Within GGA-PBEsol, KRbNa2ZrS3Se (Cm) (remark: doubtful: the cells may differ in a second way, such as a distortion that only some of them made, so their differences needn't come from the stated change) is found to have a one-third of the trace of the high-frequency dielectric tensor of 3.056.